DFT results

Crystal, Symmetry, System, Theory, Result
Ge3La2NaPdRh3, "P-4m2, #115", -, r2SCAN, K0 111 GPa
AlAu3Sc4, "R-3m, #166", -, r2SCAN+rVV10, elastic shear modulus 36 GPa; Young modulus 98 GPa
ZnCN2, I-42d, (110) surface, r2SCAN+rVV10, χ (semilocal DFT) 3.10 eV; semilocal ionisation potential IP = E_vac − EV 6.91 eV
Hf3Te4, C2/m, -, r2SCAN+rVV10, volume per atom 26.3 Å³ per atom
Eu3In, "P63/mmc, #194", -, r2SCAN+rVV10, elongation of the crystal's equilibrium form 1.07; flatness of the minimum-surface-energy crystal shape 1; Wulff-averaged surface energy 0.766 J/m^2; formation energy at a particle size of 5 nm -0.174 eV atom⁻¹; equilibrium morphology sphericity 0.98
As3In4P, "Pmm2, #25", interstitial iron atom (Fe_i), "r2SCAN+rVV10, against HSE06's band edges", energy separation between the deepest defect level and the nearest band edge 0.18 eV
AlBaMg11(1 1 1) slab, "C2/m, #12", -, r2SCAN, surface energy σ 0.79 J/m^2
HfSnS3, Pnma, Ga on Hf's site, "the study of a defect (r2SCAN, against HSE06's band edges, with one trapped carrier's self-interaction removed)", "defect formation energy E_f (EF at midgap, most favorable chemical potentials) 0.91 eV"
double perovskite EuO6SbSr2, -, -, r2SCAN, K0 138 GPa
Sb2Ti3Zr(0 0 1) slab, "I4mm, #107", -, r2SCAN, surface energy σ 1.18 J/m^2
Zr2V2C3, C2/m, -, revTPSS, crystallographic density Dx 6.18 g cm⁻³; total DOS at the Fermi energy 0.42 per eV per atom
B4BaRh6, "P6/mmm, #191", -, r2SCAN, elastic shear modulus 90 GPa; Young modulus 233 GPa
Al5Mo, "P6322, #182", interstitial hydrogen atom (H_i), r2SCAN, binding energy for single-H insertion -0.60 eV; ΔV on adding one H atom 2.9 Å3; total magnetic moment of the cell with one extra H atom relative to the pristine cell 0.00 Bohr magnetons
ZnBeGe2N4, I-4, -, r2SCAN+rVV10, elastic shear modulus 124 GPa; Young modulus 309 GPa
As2C3Zr5, "R-3m, #166", -, PBEsol, E_form -1.04 eV atom⁻¹
Co3Zr7, "P63mc, #186", -, r2SCAN, K0 116 GPa